Calculated properties

crystal & system & theory & remark & result \\
\hline
α-cristobalite SiO$_{2}$(101) surface with 4.9 single silanol groups per nm² & band of the Si-O stretch of OH bonded to Hf and Si (one mode per cell) at the reacting site after the step Hf-O-H* + SiH(NMe2)3 → Hf-O-SiH(NMe2)2* + HNMe2 (earlier: HfCl4 binds at O-H and loses Cl as HCl, then H2O replaces the grafted group's Cl with OH, releasing HCl (three times)), in-plane cell area of 1.6 nm² & rev-vdW-DF2 & not checked against measurements; the product may have lower forms & integrated IR absorption intensity per cell, polarised along the surface normal 38 km/mol \\
H-terminated Si(100)-(2×1) (one H per dimer atom) & band of the Si-H stretch of SiH bonded to three Si (3 modes per cell) at the reacting site before the step Si-H* + CoCp2 → Si-C5H5* + CoH(C5H5), in-plane cell area of 1.2 nm² & rev-vdW-DF2 & not checked against measurements & integrated IR absorption intensity per cell, polarised along the surface normal 52 km/mol \\
clean β-Si$_{3}$N$_{4}$(0001) surface & band of the C-H stretch of CH3 bonded to N (the higher in wavenumber of 2 such; one mode per cell) at the reacting site after the step SiMe3(NMe2) → SiMe3* + NMe2*, in-plane cell area of 1.5 nm² & GGA-PBEsol & not checked against measurements; the product may have lower forms; rough, from few k-points & integrated IR absorption intensity per cell, summed over both in-plane polarisations 12 km/mol \\
clean Ru(0001) surface & band of the antisymmetric deformation of CH3 bonded to Ga (4 modes per cell) at the reacting site after the step GaMe3 → GaMe2* + Me*, in-plane cell area of 1.0 nm² & rev-vdW-DF2 & not checked against measurements; the product may have lower forms & integrated IR absorption intensity per cell, polarised along the surface normal 0.2 km/mol \\
otherwise H-terminated Ge(001)-2×1 & band of the rock of SiH3 bonded to Ge (4 modes per cell) at the reacting site after the step Si2H6(g) → SiH3* + SiH3* (at the two atoms of one dimer (bare Ge and bare Ge)), in-plane cell area of 2.6 nm² & r²SCAN+rVV10 & not checked against measurements; the product may have lower forms & integrated IR absorption intensity per cell, polarised along the surface normal 0.6 km/mol \\
hydroxyl-terminated monoclinic HfO$_{2}$($\bar{1}$11) with 2.3 terminal and 2.3 bridged OH per nm² & band of the bend of OH bonded to two Hf (the highest in wavenumber of 3 such; one mode per cell) at the reacting site before the step O-H* + O-HfCl3* → (O)2HfCl2* + HCl (earlier: HfCl4 binds at O-H and loses Cl as HCl), in-plane cell area of 1.3 nm² & rev-vdW-DF2 & not checked against measurements & integrated IR absorption intensity per cell, polarised along the surface normal 0.7 km/mol \\